{"compound": "WCdBa₂O₆", "space_group": "I4/m, tetragonal", "system": "at 6 GPa", "method": "DD-PBE0", "calculated minimum direct energy gap [eV]": 5.361}
{"compound": "Zr₂S₃Te", "space_group": "P3m1, trigonal", "system": "-0.5% biaxial strain in the (0001) plane", "method": "rVV10", "wavenumber of the lowest-lying optical phonon at the Brillouin zone centre (negative if imaginary) [cm-1]": 26.41}